DFT results

IrSi in Pnma, Ir_Si-V_Si pair
functional: PBEsol
remark: the same calculation in r2SCAN missed its lab check on diffusion in compounds; the perfect crystal would probably distort at 0 K; the crystal distorts easily, so it may depend on the cell; may not be converged with the cell's size
E_f + E_m for diffusion along [010], stoichiometric crystal at 300 °C: 4.36 eV